Simulation summary

With r²SCAN, we obtain for Sr2InSbO6 [C2/m, monoclinic] a size of the In NMR quadrupolar coupling CQ of 19.7 MHz, a highest nuclear quadrupole resonance frequency of indium of 3.02 MHz, a principal component of the electric field gradient at the antimony site of 0.74 ×10²¹ V/m², a Sb-site field-gradient asymmetry parameter of 0.74, a size of the Sb NMR quadrupolar coupling CQ of 9.72 MHz and a highest nuclear quadrupole resonance frequency of antimony of 2.68 MHz. Calculations on HfRu4Sn3 [I4/mmm, tetragonal] with r²SCAN yield a size of the Ru NMR quadrupolar coupling CQ of 7.59 MHz and a highest nuclear quadrupole resonance frequency of ruthenium of 2.17 MHz.